According to DFT-r2SCAN, an In atom (bonded to 5 O and 1 H; to 5 O without the defect; 1.91 Å from the defect) at interstitial H (charge -1; as H on metal; nearest metals Ga at 1.7 Å, In at 1.9 Å, Ga at 2.9 Å, Ga at 3.0 Å and In at 3.5 Å) in amorphous In-Ga oxide (In:Ga = 1:1) (remark: such values missed their lab check, which had only other elements; a learned potential made the glass; usually not the lowest form at this charge) has a ¹¹⁵In NQCC (C_Q) of -63 MHz and an asymmetry parameter of the nuclear quadrupole interaction of 0.69.
According to DD-r2SCAN, O on N's site next to a vacancy of Ga in wurtzite GaN (space group P63mc) (net spin 2 μB at charge 0 and 1 μB at charge -1) (remark: the spin is unsure) has a (0/−) defect level above the top of the valence band of 1.73 eV and a (0/−) defect level below the bottom of the conduction band of 1.96 eV.
At the DFT-r2SCAN level, interstitial Li in Nb (space group Im-3m) (remark: not checked against measurements) shows a solution energy of Li relative to bulk Li of 3.34 eV.
According to r2SCAN+rVV10 with spin–orbit coupling, substitutional Lu on the W site in freestanding 2H-WSe₂ monolayer (remark: such values missed their lab check) has a (−/2−) defect level above the top of the valence band of 1.42 eV, a (−/2−) defect level below the bottom of the conduction band of -0.01 eV and a vacuum-aligned ε(-1/-2) of -3.67 eV.
According to r2SCAN+rVV10, one Xe atom in amorphous GeS2 (at one cell's lowest site, centred 3.11 Å from the nearest atom of the undisturbed glass, closest contact Xe to Ge 3.43 Å, at rest) (remark: a learned potential made the glass) has a harmonic wavenumber ν̃ of the highest-frequency guest mode in a rigid glass matrix of 70 cm⁻¹, a 2nd highest harmonic vibrational wavenumber of the guest in the rigid glass of 50 cm⁻¹ and an ω_harm of the guest (3rd highest mode, fixed host) of 40 cm⁻¹.
At the RPBE level, the Σ7 (321)[-111] symmetric tilt grain boundary in fcc Cu (0 K tensile test along the GB normal without lateral cell relaxation, 450 eV cutoff, 50-site bicrystal with a minimum width of 4.4 Å and a boundary every 12 Å) (remark: not checked against measurements; usually a few % past an instability) shows a theoretical strength σ_th (maximum normal stress in tension) of 12.2 GPa.
According to r2SCAN on r2SCAN+rVV10 geometries, an O atom (in C4H12NO3Si; bonded to H and O; accepting an H bond from O, donating an H bond to O) of the adsorbed product of the step O-SiH2(NHtBu)* + O3 → O-SiH(NHtBu)(OOOH)* (earlier: SiH2(NHtBu)2 binds at O-H and loses NHtBu as tBuNH2) on α-cristobalite SiO2(101) with 4.9 single silanols per nm² (coverage 0.61 per nm²) (remark: the product may have lower forms) has a ground-state Bader charge of O of -0.62 e.
At the DD-PBE0 on r2SCAN geometries level, Ni_i in a-SiOCN:H (11% H) (q = 0, average of the lowest-energy sites of the cells) (remark: not checked against measurements; the glass is a bond-switching model) shows a solution energy with a gas-phase Ni atom as reference of -1.78 eV.
At the LAK on r2SCAN geometries level, an O atom (bonded to 3 Ga; 2.65 Å from the defect) at an O vacancy (charge 0; the missing O was bonded to 2 Ga and 1 Zn; nearest metals Zn at 1.6 Å, Ga at 1.7 Å, Ga at 2.4 Å, Ga at 3.1 Å and Ga at 3.2 Å) in a-Ga-Zn-O (cation ratio Ga:Zn = 2:1) (remark: such values missed their lab check; a learned potential made the glass) shows a NQCC C_Q for ¹⁷O of 6.36 MHz.
According to DFT-PBEsol, the band of the symmetric Mo-O stretch of O bonded to Hf and Mo (mixed with the bend of OH bonded to two Hf; 2 modes per cell) at the reacting site after the step O-H* + MoO2Cl2 → O-MoO2Cl* + HCl on HfO₂ (amorphous, surface OH: 6.7 nm⁻²) (computational cell 1.2 nm² in area) (remark: not checked against measurements; one small patch, and a learned potential made the glass; the product may have lower forms) has an infrared intensity I_⊥ (per cell, field perpendicular to the surface plane) of 110 km/mol.
According to RPBE//r2SCAN+rVV10, the reaction H* + H* → H2(g) (recombinative desorption) at two top atoms that face each other across a trough (In-H and P-H) on otherwise clean InP(110) (1.47 nm² cell) (remark: not checked against measurements) has a reaction energy to the separated products of -0.31 eV, a ΔE_rxn (adsorbed products, before desorption) of -0.26 eV and an energy cost of desorbing the gaseous product from the surface of -0.04 eV.
At the optB88-vdW//rev-vdW-DF2 level, Sc(Me-amd)Cp2 adsorbed on Al/Sc-terminated Al3Sc(111) precovered with 2.0 (Cp) per nm² (2.03 nm² cell, Me-amd: N,N'-dimethylacetamidinate) (remark: the same calculation in rev-vdW-DF2 missed its lab check on clean surfaces) shows an adsorption energy (negative values indicate binding) of -1.31 eV and a ΔE_ads relative to the clean surface (positive = weaker adsorption) of 0.01 eV.
At the LAK on r2SCAN geometries level, an O atom (bonded to 1 In and 2 Zn at 1.89 to 2.09 Å) in amorphous In-Ga-Zn oxide (In:Ga:Zn = 1:1:4) (defect-free, quenched sample 5) (remark: such values missed their lab check; a learned potential made the glass) shows a NQCC C_Q for ¹⁷O of 2.07 MHz.
At the PBEsol on HSE06 geometries level, a carbon–titanium defect pair (CN–TiAl) in wurtzite AlN (charge -1, spin 1/2, about Cs symmetry, nucleus: Ti with 1 C at 1.93 Å and 3 N at 2.02 to 2.10 Å, part of the defect and with the most spin) shows an atomic spin population (Voronoi partitioning) of 0.741 electrons.
At the PBEsol on HSE06 geometries level, Si on La's site next to a vacancy of O in hexagonal La2O3 (space group P-3m1) (charge +2, spin 1/2, on the O site with 6 La at a mean 2.73 Å, about Cs symmetry, nucleus: La with 7 O at 2.35 to 2.85 Å, 3.81 Å from the atom with the most spin, mean of 2 alike) shows an atomic spin population (Voronoi partitioning) of 0.002 electrons.
At the HSE06 on r2SCAN geometries level, an In atom (bonded to 6 O; 3.84 Å from the defect) at an O vacancy (charge 0; the missing O was bonded to 2 In and 1 Zn; nearest metals In at 1.6 Å, Zn at 1.6 Å, In at 2.1 Å, Zn at 2.9 Å and Zn at 3.2 Å) in amorphous In-Zn oxide (In:Zn = 1:2) (remark: such values missed their lab check, which had only other elements; a learned potential made the glass; the sign means little, as η is near 1) shows a ¹¹⁵In NQCC (C_Q) of 184 MHz.